Computed values

non-crystalline In-Zn oxide of metal composition In:Zn = 1:2, O atom (bonded to 2 In and 2 Zn; 3.56 Å from the defect) at an O vacancy (charge +2; the missing O was bonded to 2 In and 2 Zn; nearest metals In at 2.2 Å, Zn at 2.3 Å, Zn at 2.4 Å, In at 2.6 Å and Zn at 3.4 Å) by DFT-r2SCAN (remark: not checked against measurements; a learned potential made the glass; includes a lasting rearrangement of the glass; without the cell's charged background, about 0.2 eV higher per unit of positive charge; with the core hole its sign may differ) → initial-state O 1s binding-energy shift (relative to its element's mean in the defect-free film) -0.08 eV, initial-state O 1s binding-energy shift (relative to the same atom without the defect) 0.22 eV